First-principles data

Within r²SCAN+rVV10, lithium- and indium-codoped wurtzite ZnO, with 8.33% and 8.33% of cation sites occupied, respectively (zero pressure, one Zn40Li4In4O48 SQS, single-domain state) (remark: not checked against measurements) is found to have a piezoelectric coefficient e33 of 1.39 C/m2, a piezoelectric coefficient e31 of -0.74 C/m2, a piezoelectric coefficient e15 of -0.53 C/m2 and a thin-film piezoelectric stress constant e31,f (clamped) of -1.56 C/m2.
Within LDA, Ga-doped wurtzite Al0.67Sc0.33N with Ga on 8.33% of cation sites ((0001) film, +1% biaxial strain, one Al28Sc16Ga4N48 SQS, single-domain) (remark: not checked against measurements) is found to have a piezoelectric coefficient e33 of 3.21 C/m2, a piezoelectric coefficient e31 of -0.80 C/m2, a piezoelectric coefficient e15 of -0.20 C/m2 and a thin-film piezoelectric stress constant e31,f (clamped) of -3.46 C/m2.
Within LDA, polar orthorhombic ZrO2 (space group 29) with cation-site Ba at 3.12% and compensating O vacancies on 1.56% of the O sublattice (Zr31BaO63 SQS (one configuration), (001) film, in-plane strain -3% biaxial, single domain, long axis labelled 1, polarization axis labelled 3 with its sense taken from the fluorite parent) (remark: not checked against measurements; functionals disagree widely) is found to have a piezoelectric coefficient e33 of -1.08 C/m2.
polar orthorhombic Hf0.5Zr0.5O2 (space group 29) with cation-site Cd at 9.38% and compensating O vacancies on 4.69% of the O sublattice (σ = 0, Zr15Hf14Cd3O61 SQS (one configuration), monodomain, direction 1 = longest axis, direction 3 = +P defined from the fluorite structure) was studied in HSE06 (remark: not checked against measurements; the polar phase is strongly distorted; a more distorted form of the stress-free polar phase is lower; functionals disagree widely), where its piezoelectric coefficient e33 equals -0.51 C/m2.